First-principles data

[r2SCAN+U+rVV10] VO(OH) (vanadium oxyhydroxide) (space group Pc): formation enthalpy = -2.01 eV atom⁻¹
[r2SCAN] Ta3Os3SiB2 (space group P-62m): formation enthalpy = -0.56 eV atom⁻¹
[PBE] Ti2Co2SnSb (space group I-42d): formation enthalpy = -0.48 eV atom⁻¹
[r2SCANh] In3Hf4Ta3O20 (space group P2_1): formation enthalpy = -3.07 eV atom⁻¹